First-principles data

We ran ωB97X-D3(BJ) on the reactant complex of the gas-phase oxidative addition Rh(hfac)(CO) + SiH2Cl2 → Rh(SiH2Cl)(hfac)Cl(CO) (singlet; hfac: hexafluoroacetylacetonate) and found that its Si-Cl distance (bond that the reaction breaks) is 2.10 Å, its Si-Cl Mayer bond order (bond that the reaction breaks) is 0.95, its Rh-Si distance (bond that the reaction forms) is 3.50 Å, its Rh-Si Mayer bond order (bond that the reaction forms) is 0.00, its Rh-Cl distance (bond that the reaction forms) is 2.38 Å and its Rh-Cl Mayer bond order (bond that the reaction forms) is 0.47.
We ran binary-encounter-Bethe (BEB) theory on G0W0 levels//ωB97X-D3(BJ) on gaseous BMe2(NHtBu) (name: (tert-butylamino)dimethylborane) (remark: this method missed its lab check) and found that its peak total electron-impact ionization cross section is 22.6 Å².
We ran LC-ωPBE-D3(BJ)/SMD//B3LYP-D4 on the Si(OH)3-H + H2O2 + F⁻ reaction in water oxidizing the Si-H bond (3 additional explicit water molecules, 1 M preassociated etchant, stepwise oxidation) (remark: this method missed its lab check) and found that its Gibbs energy barrier at 25 °C (largest rise from the reactants or any minimum reached first) is 122.6 kJ/mol and its log10 of the Eyring rate per bond in s⁻¹ (25 °C, 1 mol/L of preassociated etchant) is -8.7.
When the hydrogen-aluminum pair (H_i–Al_Hf) in polar orthorhombic hafnium(IV) oxide (Pca2_1, #29) (charge -1, spin 1/2, about C1 symmetry, nucleus: Hf with 7 O at 2.04 to 2.26 Å, 3.22 Å from the atom with the most spin) is calculated with r2SCAN on HSE06 geometries (remark: this charge is never the stable one; the electron may be partly the host's own), the net spin on the atom (in its Voronoi cell) is 0.214 electrons.
We ran DFT (r2SCAN) on the phosphorus-boron pair (P_Si–B_Si) in 4H-carborundum (P6_3mc, #186) (4H polytype, charge 0, Cs symmetry, local vibrational mode: the 3rd highest of 3 found about its light atoms, in a phonon gap) (remark: its lab check passed, but had no case like this; the defect has a further local mode, which wasn't calculated) and found that its harmonic wavenumber is 678 cm-1 and its harmonic wavenumber (¹⁰B in place of ¹¹B at the defect's B) is 685 cm-1.
When the etch step (*N)2(*NH)SiH + HF(g) → (*N)2SiHF···*NH2 (HF adding across the Si-N back bond (to *NH)) on (0001) β-Si3N4 bearing 6.0 Si-H bonds and 6.0 NH groups per nm² (1.50 nm² surface cell) is calculated with rev-vdW-DF2//r2SCAN+rVV10 (remark: r2SCAN+rVV10 missed its lab check on barriers), the activation barrier (from the adsorbed state) is 1.02 eV, the transition-state energy (relative to the separated reactants) is 0.55 eV and the reverse barrier is 0.51 eV.
When a 5-atom Fe cluster on bare GaAs(110) (lowest heaped or upright form) is calculated with r2SCAN+rVV10 (remark: the heaped form may be barely stable, or a saddle), the shortest Fe-Fe distance within the cluster is 2.27 Å, the shortest distance to a surface As atom is 2.40 Å, the net Bader charge on the cluster is 1.42 e, the net Hirshfeld spin moment on the cluster is 15.4 μB and the adhesion energy against the free cluster frozen in this shape (positive if bound) is 6.53 eV.
We ran DD-RSH-CAM on nickel incorporated on the aluminum sublattice in Ga7AlAs8 (F-43m, #216) (chemically ordered alloy) (remark: a further charge may be stable; this method missed its lab check) and found that its highest stable charge is 0.00 e and its lowest stable charge is -1 e.